Calculated properties

* cubic Al8SbAs7 in F-43m, Cd on the Al site: the study of a defect (r2SCAN, against HSE06's band edges, with one trapped carrier's self-interaction removed) defect's formation energy in mid-gap, under the growth that favours it 1.06 eV, defect's formation energy in mid-gap on its cheapest site, under the growth that favours it 0.75 eV